r²SCAN run on RbSrCl3 (rubidium strontium chloride) (Pnma), (001) face, 7.6 Å slab finished: mean nearest-neighbour distance = 2.907 Å, height difference between the highest and lowest nuclei in the film = 6.329 Å, shortest interatomic distance = 2.768 Å
PBEsol run on Li2PtF6 (P42/mnm), (100) surface, 9.3 Å film finished: mean nearest-neighbour distance = 1.901 Å, height difference between the highest and lowest nuclei in the film = 8.895 Å, shortest interatomic distance = 1.719 Å
r²SCAN run on Ta-Ru-Pt compound Ta5Ru6Pt (Immm), (001) face, 6.3 Å slab finished: mean nearest-neighbour distance = 2.626 Å, height difference between the highest and lowest nuclei in the film = 4.558 Å, shortest interatomic distance = 2.584 Å
HSE06 run on perovskite InCrO3, (001) face, 7.7 Å slab (remark: not the ground state) finished: mean nearest-neighbour distance = 1.977 Å, height difference between the highest and lowest nuclei in the film = 6.800 Å, shortest interatomic distance = 1.882 Å
HSE06 run on actinium oxybromide (P4/nmm), (100) face, 10.7 Å slab finished: mean nearest-neighbour distance = 2.714 Å, height difference between the highest and lowest nuclei in the film = 8.753 Å, shortest interatomic distance = 2.341 Å
PBEsol run on full-Heusler TiMn2Ge, (110) face, 8.2 Å slab (remark: doubtful) finished: mean nearest-neighbour distance = 2.458 Å, height difference between the highest and lowest nuclei in the film = 6.412 Å, shortest interatomic distance = 2.440 Å
r²SCAN run on PdAu4In (C2/m), (100) surface, 13.0 Å film finished: mean nearest-neighbour distance = 2.826 Å, height difference between the highest and lowest nuclei in the film = 11.46 Å, shortest interatomic distance = 2.781 Å
HSE06+D3 run on hafnium triselenide (P21/m), nanosheet, thickness of 3 layers finished: mean nearest-neighbour distance = 2.520 Å, thickness excluding van der Waals radii = 25.23 Å, mean layer spacing = 9.544 Å
PBEsol run on CrAsTe (P213), (001) surface, 9.4 Å film finished: mean nearest-neighbour distance = 2.508 Å, height difference between the highest and lowest nuclei in the film = 7.846 Å, shortest interatomic distance = 2.406 Å
r²SCAN run on α′-Ag3In, (311) face, 5.0 Å slab finished: mean nearest-neighbour distance = 2.816 Å, height difference between the highest and lowest nuclei in the film = 4.113 Å, shortest interatomic distance = 2.778 Å
HSE06 run on GaAl2BP4 (P3m1), (11-20) face, 7.4 Å slab finished: mean nearest-neighbour distance = 2.171 Å, height difference between the highest and lowest nuclei in the film = 6.289 Å, shortest interatomic distance = 1.890 Å
PBEsol run on Ni-Cu-Al compound Ni3CuAl3 (R3m), (11-20) face, 6.7 Å slab finished: mean nearest-neighbour distance = 2.395 Å, height difference between the highest and lowest nuclei in the film = 5.809 Å, shortest interatomic distance = 2.282 Å
r2SCAN+D3(BJ) run on silver(II) hexafluoroantimonate (P-1), nanosheet, thickness of 2 layers finished: mean nearest-neighbour distance = 1.912 Å, thickness excluding van der Waals radii = 15.87 Å, mean layer spacing = 8.343 Å
HSE06 run on CsPbAs (cesium lead arsenide) (R3m), (010) face, 10.9 Å slab finished: mean nearest-neighbour distance = 3.001 Å, height difference between the highest and lowest nuclei in the film = 10.18 Å, shortest interatomic distance = 2.616 Å
r2SCAN+D3(BJ) run on CaSb2F12 (C2), nanosheet, thickness of 2 layers finished: mean nearest-neighbour distance = 1.920 Å, thickness excluding van der Waals radii = 16.59 Å, mean layer spacing = 9.520 Å
HSE06 run on CuBSe2 (Pna21), (010) surface, 7.3 Å film finished: mean nearest-neighbour distance = 2.087 Å, height difference between the highest and lowest nuclei in the film = 6.550 Å, shortest interatomic distance = 1.913 Å